DFT results

- BaCu$_{3}$O$_{4}$ in Cmmm, -2.25% [100] uniaxial strain, lateral dimensions fixed: PBEsol (remark: doubtful) magnetization M 0.05 μ_B/atom